| formula | symmetry | system | theory | remark | result |
|---|---|---|---|---|---|
| Br6Ge2Hg | P-3m1, #164 | - | rSCAN | doubtful | directionally averaged hole effective mass (harmonic mean) 1.508 m_0 |
| O8Sn3Ti | I-42m, #121 | - | r²SCAN | - | one-third of the trace of the high-frequency dielectric tensor 5.128; isotropically averaged refractive index n(λ → ∞) 2.264; birefringence Δn (n_e − n_o) -0.100 |
| CaFe2Ge2O8 | P-3, #147 | - | PBE+U | - | net magnetic moment μ 0.0 μ_B/atom |
| Ba2O6RuTi | P4/mmm, #123 | -3% (001) biaxial strain | WC | - | density of states N(E) averaged over approximately E_F ± 0.2 eV 0.334 states/eV per atom; maximum atom-resolved spin moment 0.001 Bohr magnetons |